Calculated properties

LDA run on Co3Fe2 (space group R-3m, #166), (0001) slab, 12.1 Å thick (remark: doubtful) finished: magnetocrystalline anisotropy per area of the film (positive for an easy axis) = 0.886 mJ/m²